r²SCAN gives a substitutional zirconium impurity at the yttrium site in YCu3Al2 (Cmcm) (1 in every 4 substituted) a substitution energy of 0.78 eV.
LDA predicts that a substitutional phosphorus impurity at the oxygen site in Y4In2O (P21/m) (1 in every 4 substituted) (remark: doubtful: it includes the strain energy of another functional's geometry) has a substitution energy of 4.87 eV.
optPBE-vdW gives a substitutional silicon impurity at the aluminum site in Ti7Al (Fm-3m) (1 in every 4 substituted) (remark: doubtful: it includes the strain energy of another functional's geometry) a substitution energy of -0.64 eV.
PET-OMat-S (machine-learned potential) gives a substitutional iodine impurity at the bromine site (4-fold site) in RbCu2Br3 (Cmcm) (1 in every 12 substituted) a substitution energy of 0.36 eV.
r²SCAN gives a substitutional zirconium impurity at the bismuth site in YBiO3 (C2/c) (1 in every 8 substituted) a substitution energy of -4.41 eV.
HSE gives a substitutional rhodium impurity at the platinum site (site 3 of 3) in tetragonal Pt3Al (P4/mbm) (1 in every 24 substituted) a substitution energy of 0.22 eV.
GGA-PBEsol predicts that a substitutional aluminum impurity at the mercury site in Cd3HgS3Se (R3m) (1 in every 4 substituted) has a substitution energy of -1.19 eV.
MACE-MPA-0 (machine-learned potential) gives I substituting for Se in 2H-NbSe2 (P63/mmc) (1 in 16) (remark: doubtful: it includes the strain energy of another functional's geometry) a substitution energy of 0.28 eV.
r²SCAN predicts that a substitutional germanium impurity at the platinum site in L10 NiPt (P4/mmm) (1 in every 16 substituted) has a substitution energy of -0.35 eV.
HSE predicts that a substitutional vanadium impurity at the tungsten site (site 3 of 3) in W5Mo (P4/mmm) (1 in every 20 substituted) (remark: doubtful: it includes the strain energy of another functional's geometry) has a substitution energy of -0.53 eV.
r²SCAN+D3(BJ) gives a substitutional sulfur impurity at the oxygen site (site 5 of 7) in LaTi3O7 (P21/m) (1 in every 28 substituted) a substitution energy of 3.78 eV.
GGA-PBEsol gives a substitutional sulfur impurity at the oxygen site in Ba2ScSbO6 (Fm-3m) (1 in every 24 substituted) a substitution energy of 4.09 eV.
r²SCAN+SOC gives a substitutional niobium impurity at the palladium site in δ-Pd2Al3 (1 in every 18 substituted) a substitution energy of 3.71 eV.
r²SCAN+rVV10 gives a substitutional lithium impurity at the copper site in Sc3Cu (Pnma) (1 in every 8 substituted) a substitution energy of 1.32 eV.
r²SCAN gives a substitutional vanadium impurity at the hafnium site in ScHfN2 (P4/mmm) (1 in every 8 substituted) (remark: doubtful) a substitution energy of 1.43 eV.
r²SCAN gives a substitutional sulfur impurity at the chlorine site in Sr2CuO2Cl2 (I4/mmm) (1 in every 10 substituted) a substitution energy of 2.40 eV.